First-principles data

compound & functional & result \\
\hline
cubic CuI(110) on top of cubic Cu$_2$O(110) & r²SCAN+rVV10 & shortest interfacial contact distance 1.94 Å \\
hexagonal Ti$_2$AlC(0001) on top of cubic SrZrO$_3$(110) & r²SCAN+rVV10 & shortest interfacial contact distance 2.02 Å; interfacial dipole 2.43 eV \\
Pnnm Pd2B(101) on Pcca BiGaO3(001) & r²SCAN+rVV10 & shortest interfacial contact distance 1.31 Å; interfacial dipole -0.295 eV \\
Fm-3m LuS(100) on P-4m2 Ga2AsP(100) [zincblende (110)] & r²SCAN+rVV10 & shortest interfacial contact distance 2.75 Å; interfacial dipole -2.44 eV \\
orthorhombic AuSn$_4$(010) on top of tetragonal BaZrN$_2$(001) & r²SCAN+rVV10 & shortest interfacial contact distance 2.14 Å; interfacial dipole 2.03 eV \\
Fm-3m Cu(100) on Pm-3m SrTiO3(100), fit 2 & r²SCAN+rVV10 & shortest interfacial contact distance 2.01 Å; interfacial dipole 0.511 eV \\
Pm-3m TiRu(110) on P-31m BaSb2O6(10-11) & r²SCAN+rVV10 & shortest interfacial contact distance 1.90 Å; interfacial dipole 0.280 eV \\
hexagonal NbN(10-11) on top of tetragonal CoF$_2$(100), lattice match 3 & r²SCAN+rVV10 & shortest interfacial contact distance 2.05 Å; interfacial dipole -0.938 eV \\
hexagonal C(0001) on top of rhombohedral Ga$_2$O$_3$(0001) & r²SCAN+rVV10 & shortest interfacial contact distance 2.89 Å; interfacial dipole -0.857 eV \\
orthorhombic PdSi(011) on top of cubic BAs(111)B & r²SCAN+rVV10 & shortest interfacial contact distance 2.08 Å; interfacial dipole -0.135 eV \\
tetragonal ZrH$_2$(101) on top of hexagonal ScAl$_3$C$_3$(0001), lattice match 2 & r²SCAN+rVV10 & shortest interfacial contact distance 2.30 Å; interfacial dipole 1.77 eV \\
P63/m Nb3Te4(10-10) on R-3c LaAlO3(11-20), fit 2 & r²SCAN+rVV10 & shortest interfacial contact distance 1.92 Å; interfacial dipole 0.471 eV \\